## Cu2Pd8Ni (C2/m, no. 12)
r2SCAN results
volume: 14.1 Å³ per atom

## TlPu2F7 (Cmmm)
r2SCAN results
sizes of spin moments (with spin-orbit coupling, Pu): 4.21 μB

## TlMgCrF6 (Ima2)
r2SCAN+U results
energy of formation: -3.10 eV per atom

## MnAg3I2Cl6 (C2/m, no. 12)
r2SCAN+U+rVV10 results
energy of formation: -0.67 eV per atom

## Fe2Tl2Cl7 (Cm, no. 8)
r2SCAN+U+rVV10 results
mean electron mass: 17.00 electron masses

## LiDyO2 (Pnma)
HSE06 results
remark: 4f levels left out
calculated band gap: 6.29 eV

## Sc3Pd12Al (P4/mmm)
r2SCAN results
states at the Fermi level: 0.63 per eV per atom

## SnRhZr10Sb4 (I422, no. 97)
r2SCAN results
absorption of a small sphere in water (400 to 700 nm): 17 μm²/μm³
absorption of a small sphere in water (700 to 1350 nm): 5.4 μm²/μm³